K1 Sb1 Se2 (space group C2/c)
functional: r²SCAN+rVV10
electron effective mass in the lightest direction: 0.329 m_e
electron effective mass in the heaviest direction: 2.821 m_e
electron DOS mass: 1.045 m_e
splitting between the lowest and next conduction bands at the conduction band minimum: 0.16 eV
smallest principal effective mass of holes: 0.709 m_e
effective hole mass m_h* along the direction of largest mass: 2.07 m_e

ZrCl3 (space group P63/mcm)
functional: HSE06+D3
mass per unit volume: 3.21 g/cm^3
expt.: ZrCl3 (phase not stated): density = 3 g/cm³ (291 K)

F3 K2 Tl1 (space group I4/mmm)
functional: HSE06 hybrid DFT
computed band gap: 4.01 eV

O4 Pb1 U1 (space group R-3m)
functional: the Bethe-Salpeter equation (on r²SCAN's bands)
BSE binding energy of the lowest singlet exciton: 0.350 eV
ΔE_ST: 21.5 meV

La1 Sb3 (space group Pm-3m)
functional: isotropic Eliashberg theory in PBEsol
isotropic Eliashberg T_c: 4.9 K

Ga4 Li5 (space group P-3m1)
functional: r2SCAN meta-GGA
mass per unit volume: 3.91 g/cm^3
E_hull (compound itself excluded from the hull): -8 meV per atom
cohesive energy E_c: 2.50 eV atom⁻¹
total DOS at the Fermi energy: 0.13 per eV per atom
expt.: density = 3.8 g/cm³ (trigonal, X-ray diffraction)

Sr2PdH4 (space group I4/mmm)
functional: a learned potential, on a structure that the potential relaxed and DFT didn't
volume of the MLFF-optimized structure without DFT optimization: 13.98 Å³ per atom
ΔE_f with both energy and relaxation from an ML potential instead of DFT: -0.467 eV atom⁻¹
machine-learned force field energy above the hull of competing phases (MLFF-optimised geometry, not optimised by DFT): 132 meV per atom

Pd4Zn2GaAl (space group R-3m)
functional: r²SCAN+rVV10
V/N: 14.0 Å³ per atom

SrAlSiH (space group P-3m1)
functional: r²SCAN+D3
mass per unit volume: 3.13 g/cm^3
E_hull (compound itself excluded from the hull): 14 meV per atom

Fe1 O6 Pb2 V1 (space group Pm)
functional: r²SCAN+U
mass per unit volume: 7.65 g/cm^3

Hg2 Pr1 Rh2 Tl5 (space group Amm2)
functional: r²SCAN+rVV10
mass per unit volume: 12.90 g/cm^3
total DOS at the Fermi energy: 0.589 per eV per atom

VRuB3 (space group Cmcm)
functional: r2SCAN meta-GGA
total magnetic moment per atom: 0.00 μ_B/atom

Ge1 S4 Sr3 (space group R3m)
functional: r2SCAN meta-GGA
V/N: 26.9 Å³ per atom

Tl3Mn5O14 (space group R-3m)
functional: r²SCAN+U
mass per unit volume: 7.82 g/cm^3
E_hull (compound itself excluded from the hull): 36 meV per atom

Cr2 F15 Li9 (space group Cm)
functional: r²SCAN+U
remark: the magnetic order is undecided
highest magnetic moment on any atom: 2.40 Bohr magnetons
J_s: 0.29 T
lowest energy among non-FM spin configurations, referenced to FM: 0.0 meV per magnetic atom

Ag1 Pb3 Rb1 (space group I4mm)
functional: anisotropic Eliashberg theory in PBEsol
superconducting critical temperature T_c (anisotropic Migdal–Eliashberg): 1.0 K